| crystal | method | remark | calculated band gap counting localised tail states as part of the bands [eV] |
|---|---|---|---|
| amorphous InGaZnO4 of low density (5.53 g/cm³) | HISS | a learned potential made the glass; larger cells give narrower gaps | 3.42 |